Computed values

[r²SCAN on HSE06 geometries] monoclinic ZrO2 (P21/c), Ge on Zr's site next to La on Zr's site, charge 0, spin 1/2, about C1 symmetry, nucleus: Zr with 7 O at 2.06 to 2.21 Å, 2.18 Å from the atom with the most spin (remark: a lower, rearranged state exists; the isotropic part lacks core polarization; in a test radical the isotropic part was over 25% off the all-electron value): b(⁹¹Zr) (axial hf coupling, A∥ = a + 2b) = 0.35 MHz